Simulation summary

Compound	Space group	Theory	Result
Be2Ge5N8	Pnma	DFT-r2SCAN	energy of formation -0.42 eV/atom
In2B3Se3	P-1	DFT-r2SCAN	volume 36.7 Å³/atom
BPH4	Amm2	the Bethe-Salpeter equation (on r²SCAN's bands)	binding energy of the lowest singlet exciton by the Bethe-Salpeter equation 1.083 eV; height of the first bright exciton above the lowest singlet 0.000 meV; separation of the lowest singlet from the first that isn't dark 0.000 meV; total oscillator strength of the first bright exciton 11.73 per nm³; best-polarised oscillator strength of the first bright exciton 35.2 per nm³; height of the lowest singlet exciton above the lowest triplet 303.9 meV
CuMoO4-III	-	Boltzmann equation in r²SCAN+U	share of the lattice thermal conductivity that is tunnelling between modes at 300 K by the Boltzmann equation in r2SCAN+U 6.74 %; mean width of the phonons, as a share of their frequency, at 300 K by the Boltzmann equation in r2SCAN+U 2.11 %